| crystal | space group | method | result |
|---|---|---|---|
| Cr1 O8 Sr4 Ta1 | No. 65 | r²SCAN+U | electron mass (along a) 0.98 m_e; electron mass (along c) 1.0 m_e; electron mass (along b) 34 m_e |
| Ca1 Nb4 O11 | No. 182 | r²SCAN | electron mass (in the ab plane) 15 m_e; electron mass (along c) 1.1 m_e |
| Ba2 O8 Pu3 | No. 12 | r²SCAN | electron mass (along b) 15 m_e; electron mass (along c) 16 m_e |
| Rb3Fe2H9 | P63/mmc | r²SCAN | electron mass (along c) 39 m_e |
| alpha-Na2Si2O5 | - | r²SCAN | electron mass (along a) 0.51 m_e; electron mass (along c) 0.51 m_e; electron mass (along b) 0.52 m_e |
| Ba3 Dy1 O6 Rh1 | No. 167 | r²SCAN | electron mass (in the ab plane) 4.0 m_e; electron mass (along c) 1.8 m_e |
| RbNaNpBr6 | P-31c | r²SCAN+rVV10 | electron mass (in the ab plane) 36 m_e; electron mass (along c) 22 m_e |
| Cl2 K1 | No. 12 | r²SCAN+rVV10 | electron mass (at 9° from [10−1]) 0.81 m_e; electron mass (along b) 11 m_e |
| As2 Ca1 O8 Sr2 | No. 166 | r²SCAN | electron mass (in the ab plane) 0.43 m_e; electron mass (along c) 0.47 m_e |
| C6H12CaMnO12 | No. 15 | r²SCAN+U+rVV10 | electron mass (along a) 1.1 m_e; electron mass (along b) 1.5 m_e; electron mass (normal to the ab plane) 3.8 m_e |
| As1 Ce1 Cl2 Cs2 S3 | No. 62 | r²SCAN+rVV10 | electron mass (along b) 9.9 m_e |
| Np1 Rb4 S8 Y3 | No. 166 | r²SCAN+rVV10 | electron mass (in the ab plane) 0.52 m_e; electron mass (along c) 0.74 m_e |
| TlPmGeS4 | P21/m | r²SCAN+rVV10 | electron mass (along b) 0.49 m_e; electron mass (at 16° from a) 0.60 m_e; electron mass (at 16° from the normal to the ab plane) 1.4 m_e |
| Na2 Ni1 S4 V1 | No. 2 | r²SCAN | electron mass (at 16° from [110]) 8.1 m_e; electron mass (at 7° from [1−10]) 20 m_e |
| Mn2 O6 Th1 | No. 12 | r²SCAN+U | electron mass (along b) 0.37 m_e; electron mass (along c) 5.1 m_e |
| ordered KI0.8Cl0.2 | No. 71 | r²SCAN+rVV10 | electron mass (along c) 0.36 m_e; electron mass (along b) 0.36 m_e; electron mass (along a) 0.38 m_e |